DFT results

According to rev-vdW-DF2, individual Ta atom on a free-standing 1H-TaS2 monolayer in which O occupies one S site of the upper S plane (where it lands from above) has a net Bader charge of Ta of 1.32 e, a Hirshfeld magnetic moment of Ta of 0.00 μ_B, a total spin magnetic moment of 0 μ_B, a shortest Ta–O interatomic distance of 1.92 Å, a shortest Ta–S interatomic distance of 2.33 Å and a nearest-neighbor Ta-Ta distance of 2.74 Å. At the r2SCAN level, a Ta atom (bonded to 1 O at 2.19 Å and 5 C at 2.20 to 2.30 Å; in the electrode's outer plane) in a stack of monoclinic HfO2(001) between TaC(001) electrodes (remark: one small model of the interface) shows a ground-state atoms-in-molecules (AIM) charge on Ta of 2.14 e. According to r2SCAN, tantalum on an aluminum site at an antiphase domain boundary lying on (110) in cubic ruthenium aluminide (Pm-3m) (with a shift of 1/2[1-11], after sliding sideways from the ideal structure) has a Bader charge on Ta at the site closest to the fault plane of 1.26 e, a dNN(Ta), site closest to fault plane of 2.564 Å, a distance between Ta and its closest neighboring atom, far from the fault of 2.622 Å and a relaxation volume far from the fault of 5.2 Å3. According to r²SCAN+rVV10, Ta single atom + 2 V_Se (adjacent, both top layer) in free-standing 1H-WSe2 monolayer (where it lands from above) has a net Bader charge of Ta of 0.83 e, a Hirshfeld magnetic moment of Ta of 0.14 μ_B, a total spin magnetic moment of 1 μ_B, a shortest Ta–W interatomic distance of 2.51 Å and a shortest Ta–Se interatomic distance of 2.73 Å. At the r2SCAN level, Ta substituting for Pt at the (111) coherent twin boundary in cubic platinum (Fm-3m) shows a Bader charge on Ta at the site closest to the fault plane of 1.92 e, a dNN(Ta), site closest to fault plane of 2.751 Å, a Bader charge on Ta in the bulk-like region far from the fault of 1.92 e, a distance between Ta and its closest neighboring atom, far from the fault of 2.746 Å and a relaxation volume far from the fault of 1.5 Å3. According to r²SCAN+rVV10, one tantalum atom on an unsupported 1T-HfS2 monolayer with two sulfur vacancies, one on each side, at the closest possible distance (where it lands) has a net Bader charge of Ta of 0.12 e, a shortest Ta–S interatomic distance of 2.39 Å and a shortest Ta–Hf interatomic distance of 2.79 Å. At the r2SCAN level, Ta substituting for W at the unstable stacking fault for 1/2[1-11] slip on (110) in cubic tungsten (Im-3m) shows a Bader charge on Ta at the site closest to the fault plane of 0.79 e, a dNN(Ta), site closest to fault plane of 2.766 Å, a Bader charge on Ta in the bulk-like region far from the fault of 0.81 e, a distance between Ta and its closest neighboring atom, far from the fault of 2.762 Å and a relaxation volume far from the fault of 1.6 Å3. According to r²SCAN on r²SCAN+rVV10 geometries, a surface Ta atom (bonded to 5 N, and to Si of the adsorbate; 0.6 Å below the adsorbate-free surface's top heavy atom) beside reacted SiMe3Cl (split into C3H9Si (on Ta) and Cl (on Ta)) on bare cubic TaN(100), distorted (coverage 0.65 per nm²) (remark: the thin slab distorts; the surface is metastable, as it has a lower form; other products may be lower) has an initial-state Bader charge of Ta (no core hole) of 1.79 e and a final-state Bader charge of Ta, including the core-hole charge of 1.23 e. According to r²SCAN+rVV10, Ta adatom on free-standing 1H-WS2 monolayer with a WS_6 vacancy, one W removed with all six nearest S (where it lands) has a net Bader charge of Ta of 1.05 e, a Hirshfeld magnetic moment of Ta of 0.00 μ_B, a total spin magnetic moment of 1 μ_B, a shortest Ta–S interatomic distance of 2.40 Å and a shortest Ta–W interatomic distance of 2.86 Å. At the r2SCAN level, vacancy-assisted Ta migration in tetragonal titanium trialuminide (I4/mmm) (on Al's site, paired with a vacancy of Al) shows a QB(Ta, TS) from Bader charge analysis of -0.76 e, a local magnetic moment on Ta in the transition state of 0.0 μ_B, a relaxation volume at the saddle point of 2.0 Å3, a nearest tantalum-aluminum distance at the transition state of 2.74 Å and a nearest tantalum-titanium distance at the transition state of 2.79 Å. According to r²SCAN on r²SCAN+rVV10 geometries, a Ta atom (bonded to 5 N) of intact adsorbed Ta(NMe2)5 on Ir(111) with one fcc-bound O atom per four top-layer Ir atoms (2×2 periodicity) (coverage 0.98 per nm²) (remark: at best metastable, as a reacted form is lower) has an initial-state Bader charge of Ta (no core hole) of 2.56 e, a final-state Bader charge of Ta, including the core-hole charge of 2.22 e and an adsorbate's uptake of Bader electrons in response to core ionisation (overstates the charge transfer) of 0.72. According to r²SCAN on r²SCAN+rVV10 geometries, a Ta atom (bonded to 5 Cl, and to Si of the surface) of intact adsorbed TaCl5 on pristine p(2×2)-reconstructed Si(100) with buckled dimers (coverage 0.85 per nm²) (remark: partly dissociated, with a bond stretched by over 18%; at best metastable, as a reacted form is lower; less sure, as electrons probably drifted into a level that the hole pulls down) has a final-state Bader charge of Ta, including the core-hole charge of 1.66 e and an adsorbate's uptake of Bader electrons in response to core ionisation (overstates the charge transfer) of 0.94.